Computed values

Task: estimate the PET-OMAD-S (machine-learned potential) result for Si5Ge (space group P3m1, no. 156) (remark: without LO-TO splitting).
Answer: highest zone-center phonon frequency 495 cm-1

Q: What does hybrid DFT (HSE06) give for TiTaNbC3 (space group P4mm, no. 99)?
A: The density of states within about 0.4 eV of the Fermi level is 0.249 states/eV per atom.